crystal; space group; system; method; remark; mean density of states in a window of roughly ±0.4 eV centred on EF [states/eV per atom]
rhombohedral Ti6CSb; R-3; point defect Ge_Sb, 1 of 4 replaced; r2SCAN+SOC; -; 0.719
monoclinic Zr5C4N; C2/m; point defect V_Zr^{×} (site 3 of 3), 30-atom supercell; r2SCAN; -; 0.258
hexagonal TaIrRh; P63/mmc; point defect V_Ir^{×}, 36-atom supercell; HSE06; -; 0.413
trigonal TaPtSSe3; P3m1; point defect Cl_Se (site 3 of 3), 1 of 12 replaced; r2SCAN+D3(BJ); -; 0.414
Sc6P2S3O; P-1; Sb substituting for P, 1 in 6; r2SCAN; doubtful: the average over energy may be far from the value at the Fermi level itself, and can even change the other way; 0.397
tetragonal Au4Ag; I4/m; point defect Zn_Ag, Zn doping level: 16.7%; PBEsol; -; 0.276
hexagonal Ca2Pd3Sb; P63/mmc; -; LDA; -; 0.499
cubic V3W; Fm-3m; point defect H_i^{×}, 32-atom supercell; PBEsol; -; 1.237